{"compound": "monoclinic CaMg₄NbO₆", "space_group": "C2/m", "method": "PBEsol", "average DOS within approximately ±0.4 eV of the Fermi level [states/eV per atom]": 0.447, "mixing enthalpy with respect to C2/m Mg₅NbO₆ and C2/m Ca₅NbO₆ [meV atom⁻¹]": 3.853}